First-principles data

## Bi3In3Te2Se4 (P1)
MACE-MPA-0 (machine-learned potential) results
E_f: -0.33 eV atom⁻¹

## In2MgAs2 (P63/mmc)
DFT (LDA) results
remark: doubtful: it includes the strain energy of another functional's geometry
E_f: -0.29 eV atom⁻¹

## L12 Ni3Ge
DFT-PBEsol results
E_f: -0.34 eV atom⁻¹
experimental value: formation enthalpy = -117 kJ/mol

## InAg2Mg8 (Imm2)
DFT (LDA) results
remark: doubtful: it includes the strain energy of another functional's geometry
E_f: -0.11 eV atom⁻¹

## Ta3Mn (P4/mmm)
MACE-MPA-0 (machine-learned potential) results
E_f: -0.11 eV atom⁻¹

## CuRh3 (I4/mmm)
PET-OMat-S (machine-learned potential) results
E_f: 0.08 eV atom⁻¹

## AgSbSeS2 (Cm)
vdW-DF3-opt1 results
remark: doubtful: it includes the strain energy of another functional's geometry
E_f: -0.15 eV atom⁻¹

## Hf3Zr2N4 (C2/m)
PET-OMAD-S (machine-learned potential) results
E_f: -1.80 eV atom⁻¹

## MoTa5C5 (P1)
r2SCAN+rVV10 results
E_f: -0.65 eV atom⁻¹

## IrPtGe2 (P21/m)
PET-OMat-S (machine-learned potential) results
E_f: -0.42 eV atom⁻¹

## NiCo3Ti2Si3Ge (P1)
hybrid DFT (HSE06) results
E_f: -0.41 eV atom⁻¹

## MoRh2 (Pnma)
r2SCAN+D3(BJ) results
E_f: -0.26 eV atom⁻¹